First-principles data

According to r²SCAN+rVV10, 4H-SiC(0001), with one H on each top Si atom, after replacing 6.1 H per nm² by F (periodic surface cell, 0.98 nm² in area) (remark: from a provisional projection; on the hexagonally stacked one of this polytype's two terraces) has a mean ICOHP of the intact back bonds to C before the modification (surface Si bonded to 1 F of the added atoms) of -7.02 eV and a mean ICOHP of the intact back bonds to C after the modification (surface Si bonded to 1 F of the added atoms) of -7.36 eV.
According to r²SCAN+rVV10, initially clean diamond(100)-(2×1) with symmetric dimers after adsorption of 15.8 O atoms per nm² (periodic surface cell, 1.01 nm² in area) (remark: a rebuilt layer, which a real surface needn't reach; from a provisional projection; r2SCAN+rVV10's magnetism here may be an artefact) has a mean ICOHP of the intact back bonds to C before the modification (surface C bonded to 1 O of the added atoms) of -10.91 eV and a mean ICOHP of the intact back bonds to C after the modification (surface C bonded to 1 O of the added atoms) of -10.46 eV.